First-principles data

Formula  Case  Functional  Remark  ⟨d⟩ of the stretching bonds [Å]
OH-terminated α-cristobalite SiO2(101) with 4.9 single Si-OH groups per nm²  band of the O-H stretch of weakly hydrogen-bonded OH bonded to Si (the higher in wavenumber of 2 such; 2 modes per cell) at the reacting site before the step Mo(CO)6 → Mo(CO)5* + CO, slab model with a cell area of 1.6 nm²  rev-vdW-DF2  -  0.976
surface-hydroxylated α-Al2O3(0001) with bridge-bonded OH at an areal density of 15.3 nm⁻²  band of the O-H stretch of weakly hydrogen-bonded OH bonded to two Al (the higher in wavenumber of 2 such; one mode per cell) at the reacting site before the step O-SiMe3* + Al2Me6 → O-Al2Me5* + SiMe4 (earlier: SiMe3(NMe2) binds at O-H and loses NMe2 as HNMe2), slab model with a cell area of 1.4 nm²  GGA-PBEsol  -  0.967
otherwise H-saturated Si(110) surface  band of the As-H stretch of AsH2 bonded to Ge (one mode per cell) at the reacting site after the step AsH3(g) → AsH2* + H* (at two bonded surface atoms (bare Ge and bare Ge)), slab model with a cell area of 1.3 nm²  GGA-PBEsol  the product may have lower forms  1.529